{"formula": "pristine (0001) facet of β-phase Si3N4", "case": "F atom (in C4F5; bonded to C; F-C 1.36 Å) of reacted octafluorocyclobutane (split into C4F5 (on N and Si) and 3 × F (on Si)), coverage 0.67 per nm²", "xc": "r2SCAN ΔSCF on r2SCAN+rVV10 geometries", "remark": "its lab check passed, but had no case like this; the surface is metastable, as it has a lower form; other products may be lower", "E_B(F 1s) (adsorbate-free surface E_vac = 0, calibrated to one experimental line) [eV]": 692.28}
{"formula": "amorphous Ga-Zn-O with Ga:Zn = 5:1", "case": "O atom (neighbours Ga at 1.89 Å (which has 5 O), Ga at 1.90 Å (5 O), Zn at 1.90 Å (5 O)), defect-free, quenched sample 2, 1 eV broadening, energy scale calibrated to ZnO's measured peak", "xc": "r2SCAN with half a core hole", "remark": "such values missed their lab check; a learned potential made the glass", "rising-edge energy at 0.25 Mb in the O K-edge absorption spectrum [eV]": 532.23, "O K-edge XAS intensity-weighted average energy (IWAE, 528–548 eV) [eV]": 539.62, "E_peak (O K-edge XAS, peak 1 of 2) [eV]": 534.7, "E_peak (O K-edge XAS, 2nd of 2 peaks) [eV]": 541.9}
{"formula": "aluminum arsenide (AlAs)", "sg": "F-43m, #216", "case": "As knock-on, bonded to 4 Al, 144-atom cell at 0 K, kicked about 3° off [-1-1-1], 3° from pointing at a bonded neighbour, on a line that passes 0.1 Å from the Al atom 2.5 Å ahead, one trajectory after a recoil of 11.9 eV", "xc": "r2SCAN molecular dynamics", "PKA displacement at t = 7.12 fs [Å]": 0.39, "PKA displacement at t = 9.26 fs [Å]": 0.50, "PKA displacement at t = 13.95 fs [Å]": 0.71, "PKA displacement at t = 19.43 fs [Å]": 0.91, "PKA displacement at t = 26.92 fs [Å]": 1.07, "PKA displacement at t = 40.55 fs [Å]": 1.23}
{"formula": "amorphous In-Zn-O with In:Zn = 2:1", "case": "In atom (bonded to 5 O; 2.74 Å from the defect) at interstitial H (charge +1; as a hydroxyl; nearest metals In at 2.6 Å, Zn at 2.6 Å, In at 2.7 Å, In at 2.7 Å and In at 3.0 Å)", "xc": "HSE06 on r2SCAN geometries", "remark": "such values missed their lab check, which had only other elements; a learned potential made the glass; includes a lasting rearrangement of the glass", "¹¹⁵In C_Q [MHz]": -235}
{"formula": "the aqueous cleavage of the Si-N bond of Si(NH2)3-N(SiH3)2 (a cluster model of silicon nitride) by HCl", "case": "3 further explicit waters, etchant at 1 mol/L, its parts already together, direct path with no adduct", "xc": "ωB97M-V/SMD//B3LYP-D4", "remark": "this method missed its lab check; the change with temperature is unreliable; another of the molecules may react from a side branch more easily; ωB97M-V's Si-N barriers are far below those from measured etch rates", "Gibbs free energy barrier at 80 °C (largest rise from the reactants or any preceding minimum) [kJ/mol]": 82.5, "log₁₀(k_TST/s⁻¹) per bond (80 °C, [preassociated etchant] = 1 M)": 0.7}
{"formula": "gas-phase insertion Ti(CH3)2Cp2 + SiF2 → Ti(SiF2CH3)(CH3)Cp2", "xc": "ωB97X-D3(BJ)", "d(Ti–C) of the broken bond in the product [Å]": 3.81, "Ti–C Mayer bond order in the product (broken bond)": 0.02, "length of the new titanium–silicon bond in the reaction product [Å]": 2.46, "MBO(Ti–Si) for the new bond in the product": 0.81, "length of the new silicon–carbon bond in the reaction product [Å]": 1.87, "MBO(Si–C) for the new bond in the product": 1.14}
{"formula": "2H-MoS2", "sg": "P63/mmc", "case": "Re on Mo's site, net spin 0 μB at charge +1 and 1 μB at charge 0", "xc": "DFT-r2SCAN", "remark": "from an extrapolated curve; such values missed their lab check", "lattice relaxation energy in charge state 0, starting from the relaxed structure of charge state +1 [eV]": 0.10, "electron–phonon coupling strength (Huang–Rhys factor) in charge state 0, from the geometry of charge state +1": 5.7}
{"formula": "silicon (111) with a full monolayer of OH, one on each top-layer atom", "case": "etch step (*Si)3Si(OH) + H2O(g) + H2O(g) → (*Si)2Si(OH)2 + *SiH + H2O(g) (H2O breaking the Si-Si back bond, with a second H2O as the proton's relay), 1.15 nm² cell", "xc": "rev-vdW-DF2//r2SCAN+rVV10", "remark": "not checked against measurements; a better way to the gas may need less", "energy required to desorb the volatile reaction product [eV]": 0.78}